HISS gives a vanadium substitutional on hafnium in monoclinic HfO<sub>2</sub> (N↑ − N↓ equivalent to 0 μB at q = +1 and 1 μB at q = 0) (remark: the host also self-traps holes; such barriers missed their lab check, and real ones can be far lower) a classical h⁺ capture barrier (CCD curve crossing, q<sub>initial</sub> = 0) of 0.08 eV and an E<sub>b</sub> (Marcus), hole capture, q = 0 of 0.03 eV.